BEEF-vdW on rev-vdW-DF2 geometries gives an ordered monolayer of the carboxylic acid C13H23F3O2 (R-COOH → RCOO* + ½ H2, R = 12,12,12-trifluorododecyl) on pristine (0001) facet of Ru (1-molecule cell, 3.17 molecules/nm²) (remark: this kind of calculation missed its lab check; such changes were mostly too negative) a ΔΦ of -0.05 eV. HSE06 gives a single N-for-O substitution in an amorphous oxide with cation composition In:Ga:Zn = 3:2:1 (original site bonds O–Ga 1.82 Å, O–Zn 1.88 Å, O–In 2.14 Å, E_F = E_CBM, chemical potentials from ½N2 and ½O2) (remark: a learned potential made the glass; not checked against measurements, and a related check on crystals missed; a single hole may be bound too weakly; one site in one model) a formation energy of the defect in the 0 charge state of 4.48 eV. HSE06 on r2SCAN geometries gives an O atom (bonded to 4 In; 2.94 Å from the defect) at an O vacancy holding two H (charge +2; as one H on metal and a hydroxyl; the missing O was bonded to 3 In and 1 Zn; nearest metals Zn at 1.9 Å, In at 2.1 Å, In at 2.2 Å, In at 2.4 Å and In at 3.6 Å) in amorphous In-Ga-Zn oxide (In:Ga:Zn = 4:1:1) (remark: such values missed their lab check; a learned potential made the glass) a ¹⁷O quadrupole coupling constant (C_Q) of 1.92 MHz. HSE06-D3//r2SCAN+rVV10 gives hexafluoroacetylacetone (enol) adsorbed on Si0.5Ge0.5(100)-(2×1), with one Cl on each dimer atom (coverage 0.82 per nm², intact) (remark: not checked against measurements; one random arrangement of the alloy) a ΔE_ads (negative means binding) of -0.37 eV. rev-vdW-DF2 predicts that the reaction Al(CH3CH(CH2)CH3)* → Al* + CH3CH(CH2)CH3* on Al-terminated γ-TiAl(110) (remark: this method puts whole depositions too far uphill) has a surface reaction energy ΔE, each adsorbate in its own cell of 1.09 eV. PBEsol gives a perovskite SrTiO3/BaZrO3 (110) superlattice (2/2 stacking of cation planes, fully relaxed cell, P2 symmetry, pseudocubic setting a ≤ b) (remark: not checked against measurements; the cell is polar, so this may be a frozen ferroelectric's response; omits the quantum motion that keeps real SrTiO3 non-polar) an ionic polarization P_ion (nominal charges) of 18.8 μC cm⁻². B2GP-PLYP-D3(BJ)//ωB97X-D3(BJ) gives the gas-phase dissociation Sn(NEtMe)4 → Sn(NEtMe)3 + NEtMe (remark: not checked against measurements) a bond dissociation energy D_0 of 2.43 eV. r2SCAN predicts that a Zn atom (neighbours O at 1.86, 1.98 and 2.05 Å; nearest metal Ga at 2.76 Å; 1.9 Å from the defect) at an O vacancy (charge +1; the missing O was bonded to 2 Ga and 1 Zn; nearest metals Ga at 1.7 Å, Zn at 1.9 Å, In at 2.8 Å, Ga at 2.8 Å and In at 3.4 Å) in InGaZnO4 (amorphous) (remark: not checked against measurements; a learned potential made the glass; the isotropic part lacks core polarization; this form is never the stable one in HSE06) has an isotropic part of the ⁶⁷Zn hyperfine interaction of 118 MHz, a smallest-magnitude ⁶⁷Zn A-tensor principal component of 105 MHz, an intermediate-magnitude principal value of the ⁶⁷Zn hyperfine tensor of 112 MHz and a largest-magnitude principal component of the zinc-67 hyperfine interaction of 137 MHz.